crystal & space group & system & method & remark & formation enthalpy [eV] \\
\hline
In2Al3AsSb4 & Cm & neutral Sb on the Al site (Sb_Al) (site 2 of 3), 30 atoms per supercell, pure elements as reference & PBEsol+D3 & doubtful: it includes the strain energy of another functional's geometry & 1.39 \\
Mg2AsI & P3m1 & neutral I vacancy (V_I), 36 atoms per supercell, pure elements as reference & MACE-MPA-0+D3(BJ) (machine-learned potential) & - & 3.17 \\
zinc-blende aluminum arsenide & - & neutral Al on the As site (Al_As), in the aluminum-rich limit, using a cell of 54 atoms & PET-OMat-S (machine-learned potential) & - & 2.54 \\
YCu & Pm-3m & neutral Cu vacancy, 32-atom cell, Y-rich & DFT (PBEsol) & - & 0.62 \\
HfZrSe2Te2 & P3m1 & neutral Li interstitial, 24-atom cell, from the pure elements & PET-OMat-S (machine-learned potential) & doubtful: it includes the strain energy of another functional's geometry & -1.37 \\
ZrNbCN & P4/mmm & neutral Zr vacancy, under +3.6% of biaxial strain in the (001) plane (on the ordered crystal's own axes), 32-atom cell, from the pure elements & DFT (PBEsol) & - & 4.84 \\
W2MoC3 & P-6m2 & neutral Mo-on-W antisite, 24-atom cell, from the pure elements & PET-OMAD-S (machine-learned potential) & - & 0.00 \\
Ga3P2As & P3m1 & neutral As-on-P antisite (site 2 of 2), 24-atom cell, from the pure elements & PBE+D3(BJ) & doubtful: it includes the strain energy of another functional's geometry & 0.31 \\
GeSiO4 & P2_1 & neutral O vacancy (V_O) (site 2 of 4), 24 atoms per supercell, pure elements as reference & SevenNet-0 (machine-learned potential) & - & 3.45 \\
sulvanite-type copper tantalum selenide & - & neutral Cu on the Ta site (Cu_Ta), 32 atoms per supercell, pure elements as reference & DFT (PBEsol) & doubtful & 4.00 \\
A15 niobium-germanium & Pm-3n & neutral Ge vacancy (V_Ge), in the niobium-rich limit, using a cell of 32 atoms & DFT-LDA & - & 3.32 \\
Mg3Zn4O7 & R3m & neutral Mg vacancy (V_Mg) (site 2 of 3), 42 atoms per supercell, pure elements as reference & MACE-MPA-0 (machine-learned potential) & - & 6.97 \\
PdSeS & Pca2_1 & neutral Pd vacancy (V_Pd), 24 atoms per supercell, pure elements as reference & DFT-LDA & doubtful: it includes the strain energy of another functional's geometry & 1.72 \\
Zr2TaC2N & I4/mmm & neutral interstitial H (H_i), 30 atoms per supercell, pure elements as reference & PET-OMat-S (machine-learned potential) & - & 1.22 \\
HfZrTi2Si8 & C222 & neutral Si vacancy (next to 2 Hf, 9 Si and 3 Ti), 36-atom cell, from the pure elements & PET-OMat-S (machine-learned potential) & - & 1.86 \\
alpha-NbPd3 & - & neutral Pd vacancy (V_Pd) (site 1 of 2), in the niobium-rich limit, using a cell of 36 atoms & DFT (PBEsol) & - & 1.43 \\
WVS2Se2 & P3m1 & neutral Se vacancy (Vac_Se) (next to 3 W), 24 atoms per supercell, pure elements as reference & r2SCAN+rVV10 & doubtful: it includes the strain energy of another functional's geometry & 2.83 \\
WMoSe4 & P-6m2 & neutral Mo vacancy (V_Mo), +0.75% biaxial (0001) strain, 24-atom supercell, elemental reference states & PET-OMat-S+D3(BJ) (machine-learned potential) & - & 4.93 \\
Ti2NbAlC2 & P3m1 & neutral Nb vacancy (V_Nb) (3-fold site), 48 atoms per supercell, pure elements as reference & optB88-vdW & doubtful: it includes the strain energy of another functional's geometry & 4.63 \\
rock-salt tantalum monocarbide & Fm-3m & neutral interstitial O (O_i), in the tantalum-rich limit, using a cell of 32 atoms & DFT (PBEsol) & doubtful & 2.25 \\
tetragonal PTO & - & neutral O vacancy (V_O) (1-fold site), 30 atoms per supercell, pure elements as reference & DFT (PBE) & - & 5.08 \\
Ga2AlP2As & P3m1 & neutral P vacancy (next to 1 Al and 3 Ga), 24-atom cell, from the pure elements & PET-OMat-S (machine-learned potential) & - & 3.18 \\
B20 nickel monosilicide & - & neutral Ni vacancy (V_Ni), in the silicon-rich limit, using a cell of 32 atoms & SevenNet-l3i5 (machine-learned potential) & - & -0.02 \\
Li2TaNbO6 & R3 & neutral O vacancy (V_O) (site 2 of 2), 40 atoms per supercell, pure elements as reference & SevenNet-l3i5 (machine-learned potential) & - & 5.25 \\